Simulation summary

## reaction of Al(CH₃)₂Cl with PH₃ to form Al(CH₃)(PH₂)Cl and CH₄ in the gas phase
ωB97X-D3(BJ) results
entropy of activation at 298 K with respect to the free reactants (singlet channel, 1 bar standard state): -152.9 J/(mol K)
zero-point energy of the singlet transition state relative to the separated reactants: 2.2 kJ/mol

## exchange reaction MoOCl₃(g) + SiH₂Cl₂(g) → MoH(O)Cl₂(g) + SiHCl₃(g)
ωB97X-D3(BJ) results
activation entropy ΔS‡ at 298 K and 1 bar for the doublet pathway from isolated reactants: -190.8 J/(mol K)
ΔZPVE from the separated reactants to the doublet TS: 5.6 kJ/mol

## reaction of Ta(CH₃)₃Cl₂ with HCOOH to form Ta(HCOO)(CH₃)₃Cl and HCl in the gas phase
ωB97X-D3(BJ) results
entropy of activation at 298 K with respect to the free reactants (singlet channel, 1 bar standard state): -184.3 J/(mol K)
zero-point energy of the singlet transition state relative to the separated reactants: -6.1 kJ/mol

## the gas-phase silylation Cu(acac)2 + SiHCl3 → Cu(SiCl3)(acac) + Hacac, Hacac: acetylacetone (enol), acac: acetylacetonate
ωB97X-D3(BJ) results
activation entropy ΔS‡ at 298 K and 1 bar for the doublet pathway from isolated reactants: -159.4 J/(mol K)
ΔZPVE from the separated reactants to the doublet TS: -6.9 kJ/mol

## gas-phase protolysis Ru(Me-amd)2(CO)2 + N2H4 → Ru(Me-amd)(NH2NH)(CO)2 + HMe-amd, HMe-amd: N,N'-dimethylacetamidine, Me-amd: N,N'-dimethylacetamidinate
ωB97X-D3(BJ) results
entropy of activation at 298 K with respect to the free reactants (singlet channel, 1 bar standard state): -194.8 J/(mol K)
zero-point energy of the singlet transition state relative to the separated reactants: -0.2 kJ/mol